First-principles data

Within r2SCAN meta-GGA, NbOsO₄ (Cmmm) (+1% [100] uniaxial strain) is found to have an average strain perpendicular to the loading direction of -0.354 %.

Within r2SCAN meta-GGA, NbW₃C₂N₂ (Pmm2) (biaxial ε∥ = -1%, (001) plane) is found to have a DOS near EF (about ±0.2 eV) of 0.215 states/eV per atom and an avg. in-plane stress (+ = tension) of -9.108 GPa.

Within SCAN, D0a NbNi₃ is found to have a calculated electronic band gap of 0.00 eV.

Tl₂BrI (P4/mmm) was studied in r2SCAN meta-GGA, where its mean atomic volume equals 40.8 Å^3/atom.

Within GGA-PBEsol, InScN₂ (P3m1) (biaxial ε∥ = +1%, (0001) plane) is found to have a strain along the (0001) plane normal of -1.425 %.

Within GGA-PBEsol, rock-salt ZrN (remark: doubtful) is found to have an elastic tensor component C11 of 589.3 GPa, a Poisson's ratio νH in the Hill approximation of 0.253 and a longitudinal wave speed cL in a polycrystal of 8.079 km s⁻¹. In experiments on it, the C11 is 471 GPa (rock salt) and the Poisson's ratio is 0.25.

CaMnO₃ (Pm3̄m) (under 7.5 GPa) was studied in mBJ, where its largest single-site spin moment (m_max) equals 2.443 Bohr magnetons. When CaMnO3 (perovskite, Pnma) at ambient pressure is measured, the ordered moment is 2.7 μB (for Mn, 97% of Mn as Mn4+).

Within GGA-PBEsol, In₃GaSb₄ (P3m1) (biaxial ε∥ = +1.5%, (0001) plane) is found to have a strain along the (0001) plane normal of -0.738 %.

Within GGA-PBEsol, CaLaPd4As4 (C2/m) is found to have a DOS near EF (about ±0.2 eV) of 0.385 states/eV per atom.

A sheet of InGaSe2 (+1.6% uniaxial strain along a shortest lattice vector) was studied in HSE03, where its calculated minimum direct band gap equals 2.000 eV.

V₂MoRu (Fm3̄m) (under 4.5 GPa) was studied in GGA-PBEsol, where its DOS near EF (about ±0.2 eV) equals 0.518 states/eV per atom.

Mg₂SiO₄ (P3̄m1) (initialized in the C2/m phase) was studied in r2SCAN meta-GGA, where its E_form equals -2.90 eV per atom. When Mg2SiO4 (forsterite, Pnma) is measured, the formation enthalpy is -2173 kJ/mol (298.15 K).